crystal  space group  theory  result  measured
Ba2CdAs2  Cmc21  HSE06 hybrid DFT  calculated Eg (direct) 1.07 eV; calculated Eg (with SOC) 1.02 eV  -
normal spinel Mg2SnO4  Fd-3m  HSE06 hybrid DFT  calculated Eg (direct) 3.83 eV; mass density 4.89 g/cm^3; energy relative to the most stable decomposition products 40 meV per atom  density = 4.74 g/cm³